According to WC, Pd9CrSc2 (P4/mmm, no. 123) has a density of states within about 0.4 eV of the Fermi energy of 0.836 states/eV per atom, a spin polarisation near the Fermi level of 26.22 % and a largest single-site spin moment (m_max) of 2.734 μ_B.
According to MVS, TaHfTeSSe2 (Pm, no. 6) has a density of states within about 0.4 eV of the Fermi energy of 0.413 states/eV per atom.
At the GAM level, GaCu2AuS4 (P1, no. 1) shows a density of states within about 0.4 eV of the Fermi energy of 0.623 states/eV per atom.
According to PBEsol, Fe2Li2Sr3O5Se2 (I4/mmm, no. 139) has a density of states within about 0.4 eV of the Fermi energy of 0.273 states/eV per atom, a spin polarisation near the Fermi level of -24.22 % and a largest single-site spin moment (m_max) of 2.983 μ_B.